Formula & Space group & Method & Remark & Energy relative to the composition-weighted average of LiCa$_{2}$NSe and NaCa$_{2}$NSe in their P4/mmm forms [meV per atom] \\
\hline
NaLi$_{2}$Ca$_{6}$N$_{3}$Se$_{3}$ & C2/m & r2SCAN+D4 & doubtful: it includes the strain energy of another functional's geometry & -1.975 \\